At the r²SCAN level, Eu2Sn3O8 (space group C2/m) shows a mean Bader basin volume (Eu) of 19.4 Å³, a mean Bader basin volume (Sn) of 10.6 Å³ and a mean Bader basin volume (O) of 15.3 Å³.